r2SCAN run on AuAg4 (I4/m) finished: lowest optical-branch frequency at the BZ center (negative for an imaginary mode) = 84.77 1/cm
PBEsol run on WNbCSi (Pmm2, #25) finished: lowest optical-branch frequency at the BZ center (negative for an imaginary mode) = 105.2 1/cm
HSE06+D3 run on Sc2CF2 (R-3m, #166) finished: lowest optical-branch frequency at the BZ center (negative for an imaginary mode) = 177.0 1/cm
r2SCAN run on LuTaAs2 (P63/mmc, #194) finished: lowest optical-branch frequency at the BZ center (negative for an imaginary mode) = 63.84 1/cm
r2SCAN run on Li2ZnSiSe2S2 (C2) finished: lowest optical-branch frequency at the BZ center (negative for an imaginary mode) = 83.22 1/cm, mean electronic dielectric constant ε∞ = 4.714, mean long-wavelength refractive index = 2.171
PBEsol run on HfWNbC3 (I4mm) finished: lowest optical-branch frequency at the BZ center (negative for an imaginary mode) = 116.9 1/cm
HSE06 run on MgSc2O (R3m, #160) finished: lowest optical-branch frequency at the BZ center (negative for an imaginary mode) = 114.5 1/cm
MACE-MPA-0 (machine-learned potential) run on RbAuH2I4 (I222) finished: lowest optical-branch frequency at the BZ center (negative for an imaginary mode) = -40.73 1/cm